First-principles data

NiCp2 adsorbed on Ir(111), with a quarter layer of O in fcc hollows (2×2), molecularly adsorbed at 0.98 per nm² by r2SCAN+rVV10 (remark: partly dissociated, with a bond stretched by over 18%) -> shortest Ni(adsorbate)-Ir(surface) bond length 2.66 Å, shortest C(adsorbate)-Ir(surface) bond length 2.15 Å, shortest Ni(adsorbate)-O(surface) bond length 1.94 Å, largest change in Ni-C bond length on adsorption 1.322 Å, largest change in C-C bond length on adsorption 0.076 Å, largest change in C-H bond length on adsorption 0.021 Å